Computed values

Calculations on an YAgSn(10-10) slab (P6_3mc, hexagonal) (AgSn-terminated, with 2 Y beneath) with DFT (r2SCAN) yield a surface energy per unit area of 1.37 J/m².
With DFT (r2SCAN), we obtain for an isolated Co impurity in D022 titanium trialuminide (I4/mmm, tetragonal) (remark: it replaces Ti; with a chemical potential of -1.72 eV for the replaced atom) a heat of solution with respect to the pure elemental solute of -0.23 eV.